Computed values

Formula  Space group  Functional  Specific isochoric heat capacity cv at T = 298 K [J/g·K]
sulvanite-type Cu₃TaTe₄  -  r²SCAN+rVV10  0.217
SrCaCoF7  Pnma  r²SCAN+U  0.673
Li₆Gd(BO₃)₃  P2₁/c  DFT-r2SCAN  0.825
Mn₂GaCr₃S₈  R-3m  DFT-r2SCAN  0.523